First-principles data

Q: What does optB88-vdW//rev-vdW-DF2 give for a NH overlayer on the Al/Cu-terminated θ-CuAl2(101) surface (simulation cell of 1.41 nm² in the surface plane) (remark: not checked against measurements; lies above a mixture of thinner and denser layers in rev-vdW-DF2)?
A: The mean formation energy per adsorbate at 2.1 per nm², against NH3(g) and H2(g) is -0.99 eV.

Task: estimate the HSE06 hybrid DFT result for the F–N complex (F_S–N_S) in 2H-MoS2 (2H polytype, at the measured lattice, charge 0, C3v symmetry, local vibrational mode: the 2nd highest of 3, 2-fold degenerate).
Answer: harm. freq. 615 cm^-1